Within DFT (r2SCAN), RbGeH in P21/m is found to have a shear modulus of 9 GPa and a Young's modulus of 22 GPa. the (001) SrBaSiO4 surface in P21/m was studied in DFT (r2SCAN), where its surface energy γ equals 0.66 J m⁻².